First-principles data

DyLaRu6BC3 (P-6m2, #187); MACE-MPA-0 (machine-learned potential); energy of formation: -0.15 eV/atom
GdPd2P2 (I4/mmm), Ni substituting for Pd, 1 in 10; PBE; substitution energy: 0.01 eV
zinc-blende SiGe; LDA; bulk modulus: 86 GPa
Al5InP6 (Cm, #8), (010) facet, 17.6 Å thin film; PET-OMAD-S+D3(BJ) (machine-learned potential); surface energy: 1.29 J/m2
MnP-type NiSi, (001) facet, 11.2 Å thin film; PBE; density of states within about 0.2 eV of the Fermi level: 0.402 states/eV per atom
sphalerite-type CdSe, (110) facet, 8.8 Å thin film; LAK; electron affinity: 4.21 eV; vs measured: CdSe (hexagonal, P63mc): electron affinity 4.95 eV
InGa3Te2Se2 (P3m1, #156), Hg on the Ga site (site 2 of 3), on 1 of 12 sublattice sites; PBE+D3(BJ); lattice constant a: 4.020 Å; lattice constant c: 16.15 Å; mean distance from the doped site to its 4 nearest neighbours: 2.667 Å; change in volume per atom: -0.193 %
TaSi3C2Ge2 (P3m1, #156), (11-20) facet, 5.1 Å thin film; PBEsol; work function: 4.59 eV
HCdOCl (P63mc), S substituting for Cl, 1 in 8; MS2; net spin moment of the cell: 1 μB; largest spin moment on one atom: 0.441 μB
AlSb; SevenNet-0 (machine-learned potential); highest zone-centre vibration of the computed cell: 304.4 cm⁻¹
CrB-type CaSi (Cmcm, #63), (001) facet, 7.7 Å thin film; PBEsol; surface energy: 0.93 J/m2
tetragonal rutile SnO2, (001) facet, 8.0 Å thin film; vdW-DF-cx; electron affinity: 6.16 eV; vs measured: SnO2 (P42/mnm): electron affinity 4.3 eV
tetragonal LaOCl (P4/nmm), (100) surface, 10.3 Å film; HSE06@PBE; computed smallest direct gap: 6.228 eV
Ni2CuIn3 (Cmmm); PBE; lattice constant a: 5.396 Å; lattice constant b: 9.065 Å; lattice constant c: 4.434 Å; density: 8.046 g/cm³; mean distance to the nearest neighbour: 2.651 Å; mean distance from Cu to its 10 nearest neighbours: 2.687 Å
GaAl3As4 (Amm2, #38); r2SCAN; volume: 22.8 Å³/atom
AgGaO2 (I-42d, #122), (110) facet, 5.4 Å thin film; PBEsol; electron affinity: 5.07 eV